First-principles data

formula & space group & case & functional & remark & electron effective mass m* [m_0] \\
\hline
rhombohedral LaO$_3$Sc & R-3c, No. 167 & under 2 GPa pressure & PBE & - & 1.14 \\
rhombohedral Al$_2$LuO$_6$Y & R3, No. 146 & - & r2SCAN & - & 0.50 \\
MnZrO3 & R3c & - & PBE & not the ground state & 2.27 \\
MoWO6 & P4mm & +2.4% biaxial strain in the (110) plane, other dimensions held & PBEsol & doubtful: the cells may differ in a second way, such as a distortion that only some of them made, so their differences needn't come from the stated change & 0.38 \\
scheelite-type GeHfO$_4$ & - & - & PBEsol & - & 0.73 \\
orthorhombic LaNbO$_6$Sr$_2$ & Amm2, No. 38 & - & LDA & - & 0.51 \\
trigonal ordered MoSe$_{1.5}$Te$_{0.5}$ & P3m1, No. 156 & +1.6% (0001) biaxial strain, out-of-plane dimension fixed & rev-vdW-DF2 & - & 0.71 \\
HfSnO4 & Pmmm & on the lattice of HfTiO4 & PBEsol & - & 0.36 \\
galaxite (Al$_2$MnO$_4$) & - & - & PBEsol & - & 0.37 \\
rhombohedral Al$_4$As$_7$Ga$_3$ & R3m, No. 160 & under +1.5% shear between [1-100] and [0001] & r2SCAN & - & 0.09 \\
hexagonal Ge$_3$Hf$_3$N$_8$ & P-6, No. 174 & -3% (0001) biaxial strain, out-of-plane dimension fixed & r2SCAN & - & 0.33 \\
rhombohedral C$_5$HfSi$_4$ & R3m, No. 160 & - & GFN1-xTB (tight binding) & - & 4.02 \\